ordered Hg$_{0.25}$Zn$_{0.75}$S in No. 156 by PBEsol → average volume per atom 20.7 A^3/atom
magnesite (MgCO$_3$) by r²SCAN+rVV10 → hole effective mass (harmonic mean over directions) 3.228 m₀